According to HSE06 at r²SCAN's lattice, As_Si–Hᵢ in quartz (silica) (#154) (charge 0, C1 symmetry, local vibrational mode: the highest of 4, mainly a stretch of O-H) has a vibrational frequency in the harmonic approximation of 3643 cm^-1.

At the RPBE at r²SCAN's lattice level, In_Si–Cᵢ in diamond cubic silicon (#227) (charge -1, Cs symmetry, local vibrational mode: the 3rd highest of 3, mostly of atoms other than the defect's C) shows a harmonic vibrational frequency (64-site supercell, single k-point) of 539 cm^-1.